a substrate-free HfO2 film with a thickness of 8 cation layers, cut parallel to the (011) plane of the polar Pca21 crystal (polar axis [001], NH3-covered surfaces (1 NH3/37 Å² each)) was studied in r²SCAN+rVV10 (remark: not checked against measurements; it may have no barrier to the lower form; only metastable), where its average bond distance in metal layer 1 counting from the positively polarised surface equals 2.091 Å, its average bond distance in metal layer 2 counting from the positively polarised surface equals 2.138 Å, its average bond distance in metal layer 3 counting from the positively polarised surface equals 2.110 Å, its average bond distance in metal layer 4 counting from the positively polarised surface equals 2.118 Å, its average bond distance in metal layer 5 counting from the positively polarised surface equals 2.113 Å and its average bond distance in metal layer 6 counting from the positively polarised surface equals 2.119 Å.

a two-atom system of uncharged Zn and Sb in free space (lowest-energy spin-unrestricted solution found) was studied in scalar-relativistic LDA (remark: unlike r2SCAN's), where its N↑ − N↓ at 0.35 Å separation equals 3 and its N↑ − N↓ at 2.4 Å separation equals 1.

Within harmonic transition-state theory on RPBE//rev-vdW-DF2, the reaction CH2CHC(O)CHCHCCH* → CHCHC(O)CHCHCCH* + H* on Mo(110) is found to have a base-10 logarithm of the forward reaction rate constant in s⁻¹ at 200 °C of 7.7, a base-10 logarithm of the forward reaction rate constant in s⁻¹ at 300 °C of 8.6, a base-10 logarithm of the forward reaction rate constant in s⁻¹ at 400 °C of 9.2, a 300 °C reverse rate constant per site at unit coverages, log10(k/s⁻¹) of 3.0 and a log10 of the reaction probability per gas-surface collision at 300 °C of 0.0.

Within PBE0-D3(BJ)//ωB97X-D3(BJ), the gas-phase dissociative ionization e⁻ + IrCp(CO)(py) → Ir(CO)(py)⁺ + Cp + 2 e⁻ (py: pyridine) (remark: not checked against measurements) is found to have a thermodynamic threshold (T = 0 K) of 10.13 eV.

the oxidation by aqueous H2O2 of the Si–Si bond in silicon modeled as a SiH2(SiH3)–SiH3 cluster (3 further explicit waters, etchant at 1 mol/L, a second alternative to the lowest path found, one-step oxidation) was studied in ωB97M-V/SMD//B3LYP-D4 (remark: this method missed its lab check), where its largest free energy barrier at 25 °C measured from the reactants or any preceding minimum equals 141.3 kJ mol⁻¹.

A surface C atom (bonded to 3 H, and to C of the adsorbate; 2.1 Å above the adsorbate-free surface's top heavy atom) beside reacted CO2 (turned into C2H3O2 (with CH3 from the slab, on Si)) on CH3–Si(111) with 100% coverage of the atop sites (at a coverage of 0.87/nm²) was studied in HSE06 ΔSCF on r²SCAN+rVV10 geometries (remark: other products may be lower), where its EB(C 1s) (adsorbate-free surface E_vac = 0, calibrated to one experimental line) equals 289.80 eV.

Within LAK on r²SCAN geometries, a Zn atom (bonded to 4 O; 2.97 Å from the defect) at interstitial H (charge +1; as a hydroxyl; nearest metals Zn at 2.2 Å, Ga at 2.5 Å, In at 2.6 Å, In at 2.9 Å and In at 2.9 Å) in amorphous In-Ga-Zn oxide (In:Ga:Zn = 3:1:2) (remark: such values missed their lab check; a learned potential made the glass) is found to have a zinc-67 quadrupolar coupling C_Q of 10.5 MHz.

the gas-phase dissociation WCp(CO)(NO) → W(CO)(NO) + Cp was studied in PBE0-D3(BJ)//ωB97X-D3(BJ) (remark: not checked against measurements; the double hybrid and the other functionals disagree; a ground state's spin is unsure), where its bond strength (BDE, 0 K) equals 4.99 eV.

The reaction Hf* + 4 F* + 4 HBr(g) → Hf vacancy + HfBr4(g) + 4 HF(g) at a top Hf atom (originally bonded to 6 F) on amorphous HfF4 (1.39 nm² cell) was studied in rev-vdW-DF2//r²SCAN+rVV10 (remark: r2SCAN+rVV10 missed its lab check on which materials etch; one site of one small amorphous model), where its overall reaction energy, normalised to the number of atoms removed equals 3.10 eV.

Co in place of Si at the CoSi(001) (B20) / TiN(111) (Ti-terminated) coincidence interface (1.15 nm² per antisite atom, 6:15 surface unit cells, rotation angle 0°, misfit strains of 1.5% and -2.4% taken up by TiN) was studied in RPBE (remark: the same calculation in r2SCAN missed its lab check; an idealized interface, with no sites tried inside the TiN; the interface was relaxed in a higher electronic state; the conductor would break within itself first), where its Rice–Wang strengthening energy per antisite atom on the CoSi fracture surface (positive if strengthening, negative if embrittling) equals 0.45 eV.

Within TASK, oxygen vacancy (V_O) close to the interface between amorphous Al2O3 and amorphous In3GaZn2O8 (5.2 Å from interface 2 in a-In3GaZn2O8, coordinated by 2 In and 2 Zn) (remark: one site in one model; shallow levels aren't counted; a lower structure may be missing) is found to have an equilibrium trap charge state with EF at Ev of a-In3GaZn2O8 of 2 e and a stable defect charge for the Fermi level at the bottom of the conduction band of amorphous In3GaZn2O8 of 0.00 e.

Within r²SCAN, the rock-salt phase of GaN containing 12.5 at.% Zn (cation basis) with a compensating N-site vacancy fraction of 4.17% (relaxed lattice parameters and positions (zero stress), one Ga42Zn6N46 SQS, no configurational averaging) (remark: not checked against measurements) is found to have a lattice constant a of 4.255 Å.